{"formula": "ordered NbAs₀.₂₅P₀.₇₅", "sg": "Cm", "case": "+3% equibiaxial strain in (001), other strain components zero", "xc": "LDA", "remark": "doubtful", "density of states within about 0.2 eV of the Fermi energy [states/eV per atom]": 0.170, "ΔE vs. the undeformed cell [meV atom⁻¹]": 37.00}
{"formula": "NbW", "sg": "Pm3̄m", "case": "pressure: 12 GPa", "xc": "PBE", "remark": "doubtful: the k-mesh, or the interpolation on it, may be too coarse", "density of states within about 0.2 eV of the Fermi energy [states/eV per atom]": 0.560, "relative enthalpy ΔH vs. the Cmmm polymorph [meV atom⁻¹]": 12.23}
{"formula": "Mn₃Sb₄W", "sg": "P2/m", "xc": "PBEsol", "density of states within about 0.2 eV of the Fermi energy [states/eV per atom]": 0.870, "spin polarization near the Fermi level [%]": -29.23, "maximum site-projected spin moment [μ_B]": 2.854}
{"formula": "NiRu", "sg": "Pm3̄m", "xc": "r2SCAN+rVV10", "density of states within about 0.2 eV of the Fermi energy [states/eV per atom]": 1.027, "Fermi-surface average of v_F [10⁵ m/s]": 4.792, "direction-averaged Drude plasma frequency [eV]": 7.904, "ρ_0λ averaged over transport directions [10⁻¹⁶ Ω m²]": 4.545}
{"formula": "NiRu₂", "sg": "C2/m", "case": "-1.5% equibiaxial strain in (001), other strain components zero", "xc": "PBEsol", "density of states within about 0.2 eV of the Fermi energy [states/eV per atom]": 1.139, "ΔE vs. the undeformed cell [meV atom⁻¹]": 13.08, "direction-averaged in-plane stress σ_ip (positive for tension) [GPa]": -11.36}
{"formula": "C₃Ge₂Si₅", "sg": "Imm2", "case": "pressure: 1.5 GPa", "xc": "LDA", "density of states within about 0.2 eV of the Fermi energy [states/eV per atom]": 0.188}
{"formula": "Hf2Mo3N5", "sg": "R-3m", "xc": "LAK", "density of states within about 0.2 eV of the Fermi energy [states/eV per atom]": 0.503}
{"formula": "Cd₂InO₂Sb", "sg": "I4/mmm", "case": "pressure: 7.5 GPa", "xc": "LDA", "density of states within about 0.2 eV of the Fermi energy [states/eV per atom]": 0.110}